crystal & system & functional & remark & E_s [J m⁻²] \\
\hline
(01-12) surface of α (corundum, R-3c) Ga2O3 & bare, energetically preferred termination from the search & r²SCAN+rVV10 & not checked against measurements & 1.78 \\
(011) surface of non-polar orthorhombic (Pbcn) Hf0.5Zr0.5O2 & Δμ(H2O) of -1.5 eV w.r.t. an isolated water molecule at 0 K, minimum-energy termination located & r²SCAN+rVV10 & this method missed its lab check & 1.70 \\